{"compound": "magnesium cadmium zinc oxide Mg2CdZnO4", "space_group": "P3m1, #156", "system": "(11-20) surface plane, 6.7 Å thick", "method": "DFT (r2SCAN)", "conduction band minimum below the vacuum level [eV]": 3.75}
{"compound": "indium bismuth selenide InBiSe2", "space_group": "R3m, #160", "system": "(11-20) surface plane, 8.4 Å thick", "method": "HLE17", "conduction band minimum below the vacuum level [eV]": 4.04}
{"compound": "WMoS2Se2", "space_group": "P2/m, #10", "system": "atomically thin sheet, number of layers: 3", "method": "optB86b-vdW", "remark": "doubtful", "conduction band minimum below the vacuum level [eV]": 4.60}
{"compound": "(11-20) Pb3Sn2Se4Te surface", "space_group": "R3m, #160", "system": "6.5 Å thick", "method": "DFT (r2SCAN)", "conduction band minimum below the vacuum level [eV]": 3.92}